α-cristobalite SiO2(101) with a single-silanol density of 4.9 nm⁻², band of the rock of CH3 bonded to Si (mixed with the antisymmetric Si-C stretch of CH3 bonded to Si; the 2nd highest in wavenumber of 3 such; 2 modes per cell) at the reacting site before the step O-SiMe3* + Sn(NMe2)4 → O-Sn(NMe2)3* + SiMe3(NMe2) (earlier: SiMe3(NMe2) binds at O-H and loses NMe2 as HNMe2), in-plane cell area of 1.6 nm²
functional: r2SCAN+rVV10
relative weight of the specified vibration in the band: 58 %